DFT results

formula  case  functional  remark  ΔΔE_TS (covered − clean, each vs. gas phase) [eV]
reaction Ni(dmap)2* → Ni(CH3N(CH3)CH2C(CH3)O)(dmap)* + H* on Ni/Si-terminated NiSi(111) precovered with 2.6 N(CH3)2 per nm²  1.54 nm² cell, dmap: 1-dimethylamino-2-propoxide  r2SCAN+rVV10//rev-vdW-DF2  the same calculation in rev-vdW-DF2 missed its lab check on clean surfaces' barriers; the layer rearranges into a higher form than its reference, and a lower one may exist; a lower path, on which other bonds change too, may exist; the clean surface was searched harder than the layer  2.32
the reaction Ir(MeCp)(chd)* → Ir(MeCp)* + chd* on Ir(111) precovered with 5.6 CO per nm²  1.61 nm² cell, chd: 1,3-cyclohexadiene  optB88-vdW//rev-vdW-DF2  the same calculation in rev-vdW-DF2 missed its lab check on clean surfaces' barriers; the clean surface's value is doubtful; DFT didn't follow the whole path; it binds differently on the clean surface  -0.60
the reaction NH3* → NH2* + H* on Ru(0001) precovered with 1.3 cod per nm²  1.59 nm² cell, cod: 1,5-cyclooctadiene  r2SCAN+rVV10//rev-vdW-DF2  the same calculation in rev-vdW-DF2 missed its lab check on clean surfaces' barriers; the clean surface's cell may differ in width  0.28
the reaction Rh(Me-amd)(CO)2* → Rh(CH3NC(CH3)NCH2)(CO)2* + H* on Rh(111) precovered with 10.2 Si per nm²  1.57 nm² cell, Me-amd: N,N'-dimethylacetamidinate  RPBE//rev-vdW-DF2  it binds differently on the clean surface  0.34
reaction of adsorbed H2O with adsorbed Br to give adsorbed HBr and adsorbed OH on Mo(321) pre-covered with 6.3 Br atoms per nm²  A = 1.11 nm²  r2SCAN+rVV10//rev-vdW-DF2  the same calculation in rev-vdW-DF2 missed its lab check on clean surfaces' barriers; the saddle has no imaginary mode on a rigid slab; the saddle is mainly another motion than the bond's breaking; it binds differently on the clean surface  0.98
Ni(CO)(ads) → Ni(ads) + CO(ads) on NiSi2(111), Si termination, Si precoverage 10.4 nm⁻²  A = 1.15 nm²  RPBE//rev-vdW-DF2  the surface itself rearranges; it binds differently on the clean surface; the clean surface's value is doubtful  0.55
reaction Al(CH3CH(CH2)CH3)3* → Al(CH3CH(CH2)CH3)2* + CH3CH(CH2)CH3* on Al-terminated RuAl(100) precovered with 1.9 acac per nm²  1.61 nm² cell, acac: acetylacetonate  optB88-vdW//rev-vdW-DF2  the same calculation in rev-vdW-DF2 missed its lab check on clean surfaces' barriers; the barrier may be too high, as the path starts above the reactants' lowest state; the clean surface was searched harder than the layer; only an estimate, as no saddle converged; it binds differently on the clean surface  -0.03